According to MACE-MPA-0 (machine-learned potential), Mg2GdPd (space group I4/mmm) (remark: doubtful) has a θD^el of 185.4 K.